Calculated properties

According to r2SCAN+rVV10, CeBaI₆ (P3̄1c) has an elastic shear modulus of 5 GPa and an elastic modulus of 13 GPa.
At the r2SCAN level, Ga₃In₂₈BiO₄₈ (P1̄) shows a calculated band gap Eg of 1.16 eV.
According to r2SCAN+rVV10, V₂TaC (Cmcm) has a formation enthalpy of -0.46 eV/atom.
According to HSE06, NbCr₇Cs₂₄O₂₈ (P1) (remark: the magnetic order is undecided) has a total magnetic moment per atom of 0.05 Bohr magnetons per atom.
According to r2SCAN+rVV10, SnHgCs₂Te₄ (I4̄2m) has a total magnetic moment per atom of 0.00 Bohr magnetons per atom.
At the r2SCAN level, the Pᵢ defect in discandium carbide (P3̄m1) shows an interstitial phosphorus binding energy of 2.61 eV, a ΔV_rel(P_i) of 17.3 Å³ and a change in the cell's net magnetic moment due to a single phosphorus interstitial of 0.00 μB.
At the r2SCAN level, the Mo₂Nb₃Ti₄ (2̄11) surface (P1̄) shows a WF of 4.47 eV.
According to r2SCAN, Cd₈Te₇S (F4̄3m) has an ε∞ (r2SCAN) of 7.40.
At the r2SCAN level, TiHf₃N₂ (Pm) shows a total magnetic moment per atom of 0.00 Bohr magnetons per atom.
In experiments on Sn (grey, Fd-3m), the formation enthalpy is -2.1 kJ/mol, or -0.0218 eV/atom (298 K). At the r2SCAN level, fcc elemental tin shows a formation enthalpy of 0.25 eV/atom.
At the r2SCAN level, the (100) surface of SrLa4Pt4 (I4/m) shows a WF of 2.92 eV.
At the r2SCAN level, the GaSiTe (0001) surface (P3̄m1) shows a surface energy of 0.01 J/m².